Simulation summary

triclinic Al2Ga5As4Sb3 [#1]
functional: HSE
calculated energy gap between occupied and unoccupied states: 0.177 eV

GaS [R-3m], Ti substituting for Ga, 1 in 14
functional: GGA-PBEsol
calculated energy gap between occupied and unoccupied states: 0.000 eV

monoclinic SnGeSeTe [#9], Tl(Sn), substitution level 1/8
functional: optPBE-vdW
calculated energy gap between occupied and unoccupied states: 0.000 eV

tetragonal Ag5AuTe8 [#82], Au(i)^0, 28 atoms per supercell
functional: HSE
calculated energy gap between occupied and unoccupied states: 0.000 eV

antiperovskite Sr3SnO [Pm-3m], Te substituting for Sn, 1 in 8
functional: HSE
calculated energy gap between occupied and unoccupied states: 0.000 eV

monoclinic ordered Mg0.5Hg0.5S [#8], Cu(Mg) (site 2 of 2), substitution level 1/8
functional: r2SCAN+D3(BJ)-ATM
calculated energy gap between occupied and unoccupied states: 0.127 eV

tetragonal GaAgTe2 [#122], Ge(Te), substitution level 1/16
functional: r2SCAN+D3(BJ)-ATM
remark: doubtful: the k-points may have missed a band edge, or a crossing of bands
calculated energy gap between occupied and unoccupied states: 0.338 eV

tetragonal MnSrBaO4 [#107], In(Mn), substitution level 1/4
functional: DD-RSH-CAM
remark: doubtful: the run may have ended in a false, metastable or unconverged electronic or spin state
calculated energy gap between occupied and unoccupied states: 0.000 eV